First-principles data

Zn2Zr7HfMg2 (I4mm, No. 107)
functional: PET-OMat-S (machine-learned potential)
polycrystalline shear wave velocity: 2.234 km/s
Θ_D (elastic): 266.0 K

TaMgI4 (R-3m, No. 166)
functional: SCAN+rVV10
remark: doubtful: a missing or small moment may come from starting with too little spin, or none
mean density of states in a window of roughly ±0.2 eV centred on E_F: 0.367 states/eV per atom